GeBi2Se2Te2, two-dimensional crystal by HSE06@PBE -> computed smallest direct gap 1.368 eV
tetragonal TiHfCN (P4/mmm), (001) biaxial strain, ε = +0.5% by optB88-vdW -> density of states within about 0.2 eV of the Fermi level 0.294 states/eV per atom, mean Fermi velocity 6.641 10⁵ m/s, energy relative to the unstrained cell 1.144 meV/atom, mean in-plane stress, positive in tension 3.212 GPa
tetragonal WAl4 (I4/m), (100) biaxial strain, ε = +2.4% by GGA-PBE (remark: doubtful: the cells may differ in a second way, such as a distortion that only some of them made, so their differences needn't come from the stated change) -> volume 15.6 Å³/atom
A15 niobium stannide (Pm-3n) by GGA-PBE -> density 8.781 g/cm³, mean distance to the nearest neighbour 2.737 Å, lattice constant a 5.317 Å, mean distance from the Sn site to its 12 nearest neighbours 2.972 Å [experiment: density 8.95 g/cm³ (Cr3Si type), a = 5.289 Å (beta-W type, polycrystal, X-ray diffraction)]